Computed values

DFT-PBEsol run on ZrOsP in P-62m, Ta substituting for Zr, 16.7% Ta finished: density of states within about 0.4 eV of the Fermi level = 0.434 states/eV per atom
PBE+D3 run on InGaSe2, sheet, under +2% of biaxial strain in its plane (remark: doubtful) finished: electron affinity = 4.53 eV
PET-MAD-S 1.6 (machine-learned potential) run on Ge2SiSn in C2/m, monoclinic, (100)-oriented surface, d_slab = 13.7 Å, hydrogen termination finished: surface energy relative to the bulk and H2 molecules = 0.328 J/m²
DFT-PBEsol run on Hf4TiC2N3 in Cm, neutral Ti-on-Hf antisite (site 1 of 4), 30-atom cell, from the pure elements finished: formation energy = 0.29 eV